Calculated properties

compound, space group, case, theory, remark, result
orthorhombic hafnium zirconate, "Cmmm, #65", Mg interstitial defect (Mg_i), r2SCAN meta-GGA, a lower state may be missing, unpaired-spin count for q = +2 0.0; unpaired-spin count for q = +1 1
polar orthorhombic hafnium dioxide, "Pca21, #29", Mo interstitial defect (Mo_i), r2SCAN meta-GGA, the spin is unsure; a lower state may be missing, unpaired-spin count for q = 0 0.0; Mo local moment for q = +5 (PAW sphere) 0.70 Bohr magnetons; Mo local moment for q = +4 (PAW sphere) 1.43 Bohr magnetons; Mo local moment for q = +3 (PAW sphere) 2.15 Bohr magnetons; Mo local moment for q = +1 (PAW sphere) 0.77 Bohr magnetons
α-Si3N4, P31c, "Li on Si's site, on the 6c site with 4 N neighbours at a mean 1.74 Å", r2SCAN meta-GGA, -, unpaired-spin count for q = -3 0.0
tetragonal zirconium oxide, "P42/nmc, #137", Al interstitial defect (Al_i), r2SCAN meta-GGA, a lower state may be missing, unpaired-spin count for q = +3 0.0; unpaired-spin count for q = +2 1; unpaired-spin count for q = +1 0.0
cubic zinc telluride, -, W incorporated on the Zn sublattice (WZn), r2SCAN+rVV10, the spin is unsure, unpaired-spin count for q = +2 2; unpaired-spin count for q = -1 1; unpaired-spin count for q = -2 0.0; W local moment for q = +2 (PAW sphere) 1.67 Bohr magnetons; W local moment for q = -1 (PAW sphere) 0.84 Bohr magnetons
zincblende indium monoarsenide, "F-43m, #216", Fe interstitial defect (Fe_i), r2SCAN+rVV10, a lower state may be missing, unpaired-spin count for q = +2 4; unpaired-spin count for q = +1 3; Fe local moment for q = +2 (PAW sphere) 3.24 Bohr magnetons; Fe local moment for q = +1 (PAW sphere) 2.85 Bohr magnetons
monoclinic Al7GaN8, "Cm, #8", "Si interstitial defect (Si_i), alloy with ordered site occupancies", r2SCAN meta-GGA, the spin is unsure; a lower state may be missing, unpaired-spin count for q = +4 0.0; unpaired-spin count for q = +2 0.0; unpaired-spin count for q = 0 0.0; unpaired-spin count for q = -1 1; unpaired-spin count for q = -2 0.0; Si local moment for q = -1 (PAW sphere) 0.20 Bohr magnetons
alpha-Al2O3, R-3c, Zr on Al's site, r2SCAN meta-GGA, the spin is unsure, unpaired-spin count for q = +1 0.0; unpaired-spin count for q = 0 1; unpaired-spin count for q = -1 2; Zr local moment for q = 0 (PAW sphere) 0.71 Bohr magnetons; Zr local moment for q = -1 (PAW sphere) 1.32 Bohr magnetons